DFT results

formula  symmetry  system  theory  cell volume per atom [A^3/atom]
CsKTeCl6  F-43m, No. 216  (111)-plane biaxial strain: +1.5%  PET-MAD-S 1.6 (machine-learned potential)  31.6